O1 Se1 Sn1 (space group P31), -1% biaxial strain in the (0001) plane by PBEsol -> electron effective mass 0.23 m₀
H2 O6 P2 Zr1 (space group P-3m1), +1.6% biaxial strain in the (0001) plane by rev-vdW-DF2 -> electron effective mass 0.92 m₀
magnesium boronitride (Mg3BN3) (space group P4/mmm), +1% biaxial strain in the (001) plane by mBJ -> lowest photon energy hν with α ≥ 10 μm⁻¹ 4.400 eV, reflectivity at 589 nm 11.84 %, real refractive index (589 nm) 2.049, absorption index k at 589 nm 0.033, real refractive index (193 nm) 2.322, absorption index k at 193 nm 0.525
ordered YGa0.5Al0.5 (space group P4/mmm) by PBEsol -> V/N 22.3 Å^3/atom
bcc palladium by r2SCAN -> ρ_calc 11.70 g/cm³, nearest-neighbor distance averaged over all atoms 2.697 Å, a-axis lattice constant 3.114 Å, min. NN distance for Pd 2.697 Å; vs experiment: Pd (Fm-3m): density 12.02 g/cm³ (at STP)
Sc2PdSi2 (space group C2/m) by r2SCAN+rVV10 (remark: doubtful: it includes the strain energy of another functional's geometry) -> E_f -0.97 eV atom⁻¹
Ca1 Mg1 Rh2 Si2 (space group P-3m1) by PBEsol+DMFT -> calculated band gap 0.00 eV
Ba3 Mg4 Sb6 Zn2 (space group P31m), -1.6% uniaxial strain along [11-20] by HSE06 -> V/N 31.1 Å^3/atom